{"compound": "MgNi2IrB", "space_group": "P4/mmm", "method": "r2SCAN", "principal component of the electric field gradient at the iridium site [×10²¹ V/m²]": -26.9, "(V_xx − V_yy)/V_zz at the Ir site": 0.00, "Ir quadrupolar coupling constant C_Q (absolute value) [MHz]": 532, "highest ν_NQR(Ir) [MHz]": 266}